DFT results

TiTaSi4 [F222], Ga substituting for Si (10-fold site), 1 in 24 by optB88-vdW (remark: doubtful: it includes the strain energy of another functional's geometry) => substitution energy 0.12 eV
rammelsbergite (NiAs2) [Pnnm], Cu substituting for Ni, 1 in 8 by DFT (r2SCAN) => substitution energy 1.22 eV
ordered Sn<sub>0.25</sub>Si<sub>0.75</sub> [P-4m2], Ga<sub>Sn</sub>, 1 in 8 by SevenNet-0 (machine-learned potential) => substitution energy -0.33 eV
ordered Mg<sub>0.6</sub>Zn<sub>0.4</sub>O [I4/mmm], Bi<sub>Mg</sub> (site 1 of 2), 1 in 15 by DFT (r2SCAN) => substitution energy 8.12 eV
YSc2AlN4 [Pmmm], O substituting for N (next to 2 Al and 4 Sc), 1 in 16 by DFT-PBE (remark: doubtful: it includes the strain energy of another functional's geometry) => substitution energy -3.09 eV
Zn2SeTe [P3m1], I substituting for Se (site 2 of 3), 1 in 9 by WC (remark: doubtful: it includes the strain energy of another functional's geometry) => substitution energy 1.39 eV
delafossite CuInO2 [R-3m], Cl substituting for O, 1 in 14 by DFT-PBE (remark: doubtful: it includes the strain energy of another functional's geometry) => substitution energy 2.17 eV
Ba<sub>2</sub>OI<sub>2</sub> [Ibam], P<sub>O</sub>, 1 in 10 by DFT (LDA) => substitution energy 6.50 eV
Ca<sub>2</sub>Si<sub>3</sub>C [R32], P<sub>C</sub>, 1 in 4 by PET-OMat-S (machine-learned potential) => substitution energy -1.60 eV
ordered W<sub>0.5</sub>Mo<sub>0.5</sub>N [P6<sub>3</sub>/mmc], S<sub>N</sub>, 1 in 16 by vdW-DF2 (remark: doubtful: it includes the strain energy of another functional's geometry) => substitution energy 2.50 eV
Ti<sub>2</sub>CO [R-3m], N<sub>C</sub>, 1 in 7 by DFT-PBE (remark: doubtful: it includes the strain energy of another functional's geometry) => substitution energy -1.73 eV
Mn<sub>3</sub>Ca<sub>2</sub>O<sub>8</sub> [C2/m], Sb<sub>Mn</sub> (site 2 of 2), 1 in 6 by DFT-PBEsol (remark: doubtful) => substitution energy 1.44 eV
Ge3Si [R-3m], Al substituting for Si, 1 in 8 by PW91 (remark: doubtful: it includes the strain energy of another functional's geometry) => substitution energy 0.28 eV
aluminum oxychloride [Pmmn], N<sub>O</sub>, 1 in 8 by rev-vdW-DF2 => substitution energy 5.55 eV
chalcopyrite AgInS2 [I-42d], Mg substituting for Ag, 1 in 8 by DFT-PBE => substitution energy -1.60 eV
TaW2Si6 [C2/m], Hf substituting for Ta, 1 in 5 by rVV10 (remark: doubtful: it includes the strain energy of another functional's geometry) => substitution energy 0.29 eV
Sr2HfZrO6 [I4/m], La substituting for Sr, 1 in 8 by DFT-PBE => substitution energy 0.63 eV
rhombohedral perovskite potassium niobate, Sr<sub>K</sub>, 1 in 7 by DFT (r2SCAN) (remark: doubtful: it includes the strain energy of another functional's geometry) => substitution energy -2.42 eV
Ga<sub>3</sub>AsP<sub>2</sub> [P2<sub>1</sub>], Cd<sub>Ga</sub> (site 2 of 3), 1 in 12 by PET-MAD-S 1.6 (machine-learned potential) => substitution energy 1.21 eV
zeta′-SnAu<sub>5</sub> [R32], In<sub>Sn</sub>, 1 in 4 by DFT-PBE (remark: doubtful: it includes the strain energy of another functional's geometry) => substitution energy -0.12 eV
MoV<sub>4</sub>Ta [F-43m], Fe<sub>V</sub>, 1 in 16 by DFT-PBE (remark: doubtful: it includes the strain energy of another functional's geometry) => substitution energy -0.29 eV
Hg<sub>3</sub>SeTe<sub>2</sub> [I-4m2], I<sub>Se</sub>, 1 in 5 by PBE+D3(BJ) (remark: doubtful: it includes the strain energy of another functional's geometry) => substitution energy -0.26 eV
GeBi<sub>2</sub>Sb<sub>2</sub>Te<sub>7</sub> [P3m1], Sn<sub>Bi</sub> (site 1 of 2), 1 in 6 by SevenNet-0 (machine-learned potential) (remark: doubtful: it includes the strain energy of another functional's geometry) => substitution energy 0.00 eV
In2SeS, Te substituting for Se in a sheet, 1 in 9 by DFT-PBEsol (remark: doubtful: it includes the strain energy of another functional's geometry) => substitution energy 0.58 eV
ordered Sn<sub>1.5</sub>Ge<sub>1.5</sub>N<sub>4</sub> [Imm2], Ga<sub>Ge</sub> (4-fold site), 1 in 6 by DFT-PBEsol (remark: doubtful) => substitution energy 0.31 eV
Ta<sub>2</sub>ZrC<sub>3</sub> [P-3m1], Hf<sub>Zr</sub>, 1 in 4 by SCAN (remark: doubtful: it includes the strain energy of another functional's geometry) => substitution energy -0.14 eV
GaInO<sub>3</sub> [R-3], Sn<sub>Ga</sub>, 1 in 8 by DFT-PBE => substitution energy 1.15 eV
MnP-type PdSi [Pnma], Al substituting for Si, 1 in 16 by DFT-PBEsol => substitution energy -0.56 eV
VTi<sub>3</sub>Si<sub>2</sub>Ge<sub>2</sub> [Pmmm], Sn<sub>Ge</sub>, 1 in 8 by DFT-PBE => substitution energy 1.01 eV
L12 Au<sub>3</sub>Pt, Ni<sub>Pt</sub>, 1 in 8 by DFT-PBEsol => substitution energy 0.21 eV
Heusler InCu<sub>2</sub>Sc, Pb<sub>In</sub>, 1 in 8 by DFT (r2SCAN) (remark: doubtful) => substitution energy 0.57 eV
CoFeVGe [F-43m], Ta<sub>V</sub>, 1 in 8 by PET-OMat-S (machine-learned potential) => substitution energy 0.18 eV